Computed values

Crystal  Space group  Case  Theory  Remark  Result
ScHf2Si2  P4/mbm  (100) surface, 3.5 Å film  r2SCAN  -  mean nearest-neighbor separation 2.596 Å; slab thickness between the outermost nuclei 2.151 Å; min. internuclear distance 2.413 Å
YbNi$_{2}$Si$_{2}$ (100) surface  I4/mmm  slab thickness = 5.8 Å  r2SCAN  doubtful  γ$_{surf}$ 1.8 J/m^2